According to optB86b-vdW, Be2PdCl6 (space group C2/m) has a formation enthalpy of -1.27 eV per atom.
At the r²SCAN level, Fe6C (space group P-31m) shows a formation enthalpy of 0.17 eV per atom.
According to r2SCAN+rVV10, Nb2SeO6 (space group Imm2) has a formation enthalpy of -2.21 eV per atom.
At the r2SCAN+rVV10 level, Ni3Cu2S4 (space group I-42d) shows a formation enthalpy of -0.33 eV per atom.
At the r2SCAN+rVV10 level, ZrGeTe3 (space group Fdd2) shows a formation enthalpy of -0.60 eV per atom.
According to r²SCAN, Sn2AuCu5 (space group Pmm2) has a formation enthalpy of 0.02 eV per atom.
According to r²SCAN, Pd6NiSb (space group Fm-3m) has a formation enthalpy of -0.19 eV per atom.
At the r²SCAN level, Ba5C2F2 (space group Cm) shows a formation enthalpy of -1.38 eV per atom.
At the r²SCAN level, Mn3NiSi4 (space group P21) shows a formation enthalpy of -0.35 eV per atom.
At the r²SCAN level, Al5AuSi4 (space group Cmcm) shows a formation enthalpy of -0.02 eV per atom.
According to r²SCAN, Al6FeCrZrHf3 (space group R3m) has a formation enthalpy of -0.46 eV per atom.
According to r2SCAN+U, NiTl2GeO5 (space group P-1) has a formation enthalpy of -1.23 eV per atom.
According to r²SCAN, RuCaSb2Te6 (space group Pm) has a formation enthalpy of -0.37 eV per atom.
According to r²SCAN, Fe2TmTe4 (space group P-3m1) has a formation enthalpy of -0.55 eV per atom.
According to r²SCAN, La5YGe4 (space group R-3) has a formation enthalpy of -0.88 eV per atom.
At the r2SCAN+rVV10 level, CuCF6 (space group P21) shows a formation enthalpy of -1.96 eV per atom.